We ran HSE on double perovskite Ba2MgWO6 (Fm-3m) and found that its calculated least direct gap is 4.39 eV, its calculated band gap with spin-orbit coupling is 4.32 eV and its calculated least direct gap with spin-orbit coupling is 4.38 eV.

We ran HSE on Cs₄PaSe₄ (I4̄2m, No. 121) and found that its calculated least direct gap is 2.79 eV.

We ran r2SCAN+rVV10 on BaBS₃ (P1, No. 1) and found that its calculated least direct gap is 1.90 eV.

We ran r²SCAN on Cs₄Y₂O₄(O₂) (C2/m, No. 12) and found that its calculated least direct gap is 3.21 eV.

We ran HSE on C₁₄H₈F₆N₂ (P2₁/c, No. 14) and found that its calculated least direct gap is 3.11 eV and its calculated band gap with spin-orbit coupling is 3.08 eV.

When ordered Y₂Se₀.₅S₂.₅ (Immm, No. 71) is calculated with HSE, the calculated least direct gap is 1.23 eV and the calculated band gap with spin-orbit coupling is 1.20 eV.

We ran HSE on NiRhF6 (R-3) and found that its calculated least direct gap is 2.23 eV.

We ran HSE on HfAs₂O₇ (P2₁/c, No. 14) and found that its calculated least direct gap is 6.25 eV, its calculated band gap with spin-orbit coupling is 6.25 eV and its calculated least direct gap with spin-orbit coupling is 6.25 eV.